Simulation summary

[DFT (r2SCAN)] tetragonal ZrHfSr2O6 in P4/m: effective mass of electrons = 0.53 m_e
[DFT (r2SCAN)] monoclinic TaInO4: effective mass of electrons = 1.05 m_e
[DFT (PBEsol)] tetragonal KCsHCl in P4mm, +2.4% uniaxial strain along [001]: effective mass of electrons = 0.88 m_e
[DFT-LDA] trigonal Al3GaIn2N6 in P3m1: effective mass of electrons = 0.34 m_e
[DFT (PBE)] Hf2ZrTiO8 in Cm, -1% biaxial strain in the (010) plane: effective mass of electrons = 1.00 m_e
[DFT (PBE)] CdMnTe2 in Cm, +1.5% biaxial strain in the (001) plane, other dimensions held: effective mass of electrons = 0.13 m_e
[DFT (PBE)] tetragonal Sn2LaLiO6 in P4/mmm: effective mass of electrons = 0.21 m_e
[DFT (PBEsol)] hexagonal NbGaC2 in P63mc, +3% biaxial strain in the (11-20) plane (remark: doubtful: the gap is so narrow that the bands may be inverted): effective mass of electrons = 0.33 m_e
[DFT (PBE)] monoclinic SnMg2SiAs4 in C2: effective mass of electrons = 0.08 m_e
[PBE+D3(BJ)] trigonal ZrHfSe4 in P-3m1, +2.25% biaxial strain in the (0001) plane, other dimensions held (remark: doubtful: the gap is so narrow that the bands may be inverted): effective mass of electrons = 0.51 m_e
[PBE+D3(BJ)] hexagonal WSeS in P-6m2, -1.5% uniaxial strain along [11-20] (remark: doubtful): effective mass of electrons = 0.54 m_e
[DFT (r2SCAN)] tetragonal SnCdO2 in P4mm: effective mass of electrons = 0.42 m_e
[vdW-DF-C09] cubic ScInNa2F6 in Fm-3m: effective mass of electrons = 0.80 m_e
[DFT (PBE)] TaNbV2O10 in Pm: effective mass of electrons = 1.34 m_e
[DFT (PBE)] hexagonal SiC in P63mc, +1.6% biaxial strain in the (0001) plane (remark: doubtful: the result may have an error that comes from the set-up or the analysis): effective mass of electrons = 0.47 m_e; vs experimental value: unstrained SiC (phase not stated): electron mass = 0.6 m_e (mean value)
[mBJ] cubic Al4Sb3As in P-43m: effective mass of electrons = 0.21 m_e
[SCAN] SnZnO2 in P4mm: effective mass of electrons = 0.53 m_e
[revTPSS] tetragonal Al3As2Sb in I-4m2 (remark: doubtful): effective mass of electrons = 0.33 m_e
[DFT (PBE)] monoclinic Pb2P2O7 in P21/c, +3% biaxial strain in the (001) plane: effective mass of electrons = 0.84 m_e
[DFT (PBE)] trigonal Ga3PAs2 in P3m1, +0.75% shear strain between [0001] and [1-100]: effective mass of electrons = 0.04 m_e
[PBE+U] orthorhombic GeTi2O6 in C222: effective mass of electrons = 1.54 m_e
[PW91] trigonal CuAgBr2 in P3m1, +1.5% biaxial strain in the (0001) plane: effective mass of electrons = 0.15 m_e
[DFT (PBEsol)] orthorhombic Ti2LaKO6 in Amm2 (remark: doubtful): effective mass of electrons = 0.62 m_e
[DFT (r2SCAN)] monoclinic TiLi4CO6 in C2 (remark: doubtful): effective mass of electrons = 8.08 m_e